Computed values

With RPBE//rev-vdW-DF2, we obtain for the reaction Ru(chd)(CO)3* → Ru(chd)(CO)2* + CO* on Ru(10-15) (chd: 1,3-cyclohexadiene) (remark: this method puts whole depositions too far uphill) an energy change of the surface reaction, each species adsorbed on its own of -0.93 eV. With rev-vdW-DF2, we obtain for CH3CH2I* → C2H5* + I* on Rh(111) at a MeCp precoverage of 1.9 nm⁻² (supercell area of 1.57 nm²) (remark: not checked against measurements) an energy change of the surface reaction, each species adsorbed on its own of -1.29 eV. With RPBE//rev-vdW-DF2, we obtain for the dissociation of adsorbed CCHCHCO into adsorbed CCHCHC and O on Pt(111) (remark: not checked against measurements) an energy change of the surface reaction, each species adsorbed on its own of 1.40 eV.